Formula	Symmetry	Case	Functional	Remark	Result
single In atom adsorbed on suspended single-layer black phosphorus	-	-	r²SCAN+rVV10 + SOC	depends on the cell's size; a carrier spreads over the cell; such values missed their lab check	(+/0) CTL above the VBM 0.59 eV; (+/0) CTL below the CBM 0.44 eV; vacuum-referenced (+1/0) charge transition level -4.61 eV
Si2ON2	Cmc21	Cr on Si's site	r²SCAN with HSE06 band edges	less sure for a partly filled d or f shell; the host's gap may be too narrow; this method missed its lab check	(+/0) CTL above the VBM 1.32 eV; (+/0) CTL below the CBM 5.30 eV; (0/-) CTL above the VBM 3.73 eV; (0/-) CTL below the CBM 2.88 eV; (-/2-) CTL above the VBM 5.38 eV; (-/2-) CTL below the CBM 1.23 eV
alpha-aluminium trifluoride	R-3c	As-for-Al substitution (As_Al)	r²SCAN with HSE06 band edges	a charge may not be stable; the host's gap may be too narrow	(0/-) CTL above the VBM 8.75 eV; (0/-) CTL below the CBM 1.76 eV
diamond cubic elemental silicon	Fd-3m	Rh at an interstitial site (Rh_i), net spin 2 μB at charge +1 and 1 μB at charge 0	DFT (r2SCAN)	this method missed its lab check	(+/0) CTL above the VBM 0.01 eV; (+/0) CTL below the CBM 0.76 eV